Computed values

| compound | symmetry | case | theory | remark | reciprocal of the direction-averaged inverse hole effective mass [mₑ] |
|---|---|---|---|---|---|
| triclinic As₃SeS₂Cl₃ | P1, no. 1 | P1 order with 53% unlike pairs | LDA | doubtful | 1.028 |
| BeHgMgS3 | Imm2 | - | LDA | - | 0.437 |